dimerized Si(100) (2×1) with a single Br chemisorbed on every dimer atom, one impact of a neutral 25 eV Cl atom, normal incidence, b(Br) = 0.93 Å and b(Si) = 0.70 Å, with Br 2.1 Å above the top and Si at it, Ts = 0 K
functional: r²SCAN molecular dynamics
remark: not checked against measurements; one trajectory, not a mean
relaxed depth of the retained Cl under the host's uppermost atom, negative when above: -1.8 Å
number of slab bonds broken and not re-formed between the remaining atoms after relaxation: 2
number of bonds created between the surviving slab atoms after relaxation: 2

clean monoclinic HfO2(-111) surface, one impact of a neutral 5 eV Cl atom, at normal incidence, lateral offsets 0.80 Å from O (1.2 Å down from the top) and 1.59 Å from Hf (1.2 Å down from the top), surface at 0 K
functional: r²SCAN molecular dynamics
remark: not checked against measurements; one trajectory, not a mean
relaxed depth of the retained Cl under the host's uppermost atom, negative when above: -1.0 Å
number of slab bonds broken and not re-formed between the remaining atoms after relaxation: 0.00